{"formula": "amorphous 1:3:6 indium-gallium-zinc oxide", "case": "Zn atom (bonded to 4 O; 3.08 Å from the defect) at an O vacancy (charge 0; the missing O was bonded to 1 Ga and 3 Zn; nearest metals Zn at 2.1 Å, Zn at 2.1 Å, Zn at 2.5 Å, Ga at 2.6 Å and Ga at 3.1 Å)", "xc": "r2SCAN", "remark": "such values missed their lab check; a learned potential made the glass", "⁶⁷Zn quadrupole coupling constant (C_Q) [MHz]": 24.0, "quadrupolar asymmetry": 0.55}
{"formula": "O⁻ + MoBr4⁺ ion-pair channel of gas-phase MoOBr4 under electron impact", "xc": "ωB97M-V//ωB97X-D3(BJ)", "remark": "not checked against measurements", "thermodynamic threshold (T = 0 K) [eV]": 11.40}
{"formula": "bare MgO(100)", "case": "surface O atom (bonded to 4 Mg, and to Si of the adsorbate; 0.5 Å above the adsorbate-free surface's top heavy atom) beside the adsorbed product of the step SiMe3(NMe2) → SiMe3* + NMe2*, coverage 0.71 per nm²", "xc": "r2SCAN+rVV10", "remark": "the product may have lower forms", "shortest O–Mg bond length [angstrom]": 2.19, "distance from O to its farthest bonded Mg neighbor [angstrom]": 2.37, "O–Si bond length to the adsorbate [angstrom]": 1.70}
{"formula": "IGZO (InGaZnO4)", "sg": "P2/m", "case": "Tc at the Ga position, cation-ordered supercell, global-minimum configuration found per charge state", "xc": "r2SCAN", "remark": "the supercell may bias an open shell's anisotropy; not checked against measurements", "lowest principal elastic dipole moment at charge +2 and EF = Ev (positive sign: defect expands the lattice) [eV]": 5.3, "middle eigenvalue of the elastic dipole tensor, charge state +2, EF at the valence band maximum (positive for lattice expansion) [eV]": 8.2, "largest eigenvalue of the defect force-dipole tensor at charge +2, with the Fermi level at the valence band edge (positive when the defect expands the lattice) [eV]": 16.6}
{"formula": "bare Rh(111)", "case": "C atom (bonded to H and 2 C, and to Rh of the surface; one of 2 alike) of intact adsorbed thiophene, coverage 1.01 per nm²", "xc": "r2SCAN+rVV10", "remark": "at best metastable, as a reacted form is lower", "C-H bond distance [angstrom]": 1.08, "smallest bonded C–C distance [angstrom]": 1.43, "longest C-C bond distance [angstrom]": 1.46, "length of the C-Rh bond to the substrate [angstrom]": 2.19, "perpendicular height above the outermost heavy atom of the adsorbate-free substrate [angstrom]": 2.2}
{"formula": "the gas-phase reaction Te(NMe2)2 + NH3 → Te(NH2)(NMe2) + HNMe2", "xc": "r2SCAN-D4//PBE0-D3(BJ)", "remark": "not checked against measurements", "ΔH(298 K) of reaction [kJ/mol]": 10.3}
{"formula": "H-covered silicon (001) surface with 2×1 periodicity, apart from the reaction site, containing one P atom in the nearest like top-layer site not bonded to the reaction site", "case": "reaction Cl* + H* → HCl(g) (recombinative desorption) at neighbouring atoms of two dimers in one row (Si-Cl and Si-H), no H on P, 2.36 nm² cell", "xc": "rev-vdW-DF2//r2SCAN+rVV10", "remark": "not checked against measurements", "ΔE_rxn (separated products) [eV]": 3.08, "reaction energy, final state = products on the surface before desorption [eV]": 2.88, "E_des (product) [eV]": 0.20}
{"formula": "fluorine-doped silicate glass (SiOF) with 7 at% F (Si36F8O68 supercell)", "case": "reaction Si-O + HCl → Si-Cl + H-O of one molecule with one Si-O bond, at one 1.62 Å bond picked as typical, with the attacked Si bonded to 4 O, and the leaving O to 2 Si at an angle of 142° to the bond", "xc": "rev-vdW-DF2 on r2SCAN+rVV10 geometries", "remark": "barely checked against measurements; the glass is a bond-switching model; probably about 0.2 eV too low, to judge by coupled cluster on molecules; the highest of 2 saddles", "ETS (vs. free gas + empty glass) [eV]": 1.58, "barrier to reaction from the molecule's energetically most favourable state beside the bond [eV]": 2.02}
{"formula": "ethylenediamine-assisted hydrolysis of the Si–N bond in the silicon nitride cluster model Si(NH2)3-NHSiH3 in aqueous solution", "case": "3 further explicit waters, etchant at 1 mol/L, associative path", "xc": "PBE0-D3(BJ)/SMD//B3LYP-D4", "remark": "this method missed its lab check", "ΔGRC relative to isolated reactants (T = 25 °C) [kJ/mol]": 11.3, "activation free energy from the separated reactants to the first transition state (Si–O bond formation) at 25 °C [kJ/mol]": 64.7, "Gibbs free energy of the first intermediate (adduct) relative to the separated reactants at 25 °C [kJ/mol]": 57.5, "Gibbs free energy of the second transition state (H transfer) relative to the separated reactants at 25 °C [kJ/mol]": 55.0, "Gibbs free energy change from the separated reactants to the second intermediate, an adduct, at 25 °C [kJ/mol]": 49.5, "G(TS3, H transfer) − G(isolated reactants) at 25 °C [kJ/mol]": 47.9}
{"formula": "the aqueous cleavage of the Si-O bond of SiF3-OSi(OH)2F (a cluster model of SiO2) by acid hydrolysis with H3O⁺", "case": "3 further explicit waters, etchant at 1 mol/L, associative path", "xc": "ωB97M-V/SMD//B3LYP-D4", "remark": "this method missed its lab check; probably too high, as the hydronium must stay beside the bond", "gas-phase electronic component of the free-energy barrier at 25 °C [kJ/mol]": -5.1, "continuum solvation component of the Gibbs free energy barrier at 25 °C [kJ/mol]": -2.6, "zero-point correction to the Gibbs free energy barrier at 25 °C [kJ/mol]": 12.1, "finite-temperature enthalpy correction to the Gibbs free energy barrier (without ZPVE) at 25 °C [kJ/mol]": -6.2, "entropy term (-TΔS) of the free energy barrier at 25 °C [kJ/mol]": 69.0}
{"formula": "(101) facet of SiO2 in the α-cristobalite phase capped with 4.9 OCH3 per nm²", "case": "surface O atom (bonded to 2 Si; 2.7 Å below the surface's top heavy atom; one of 16 alike)", "xc": "PBEsol ΔSCF on r2SCAN+rVV10 geometries", "remark": "its lab check passed, but had no case like this", "binding energy Eb of the oxygen 1s level with respect to the vacuum level on a scale anchored to one measured peak [eV]": 537.01, "O 1s binding energy shift relative to the substrate peak [eV]": 0.15}
{"formula": "gaseous CdMe2", "case": "name: dimethylcadmium", "xc": "CCSD(T)//ωB97X-D3(BJ)", "first vertical ionization energy [eV]": 9.07}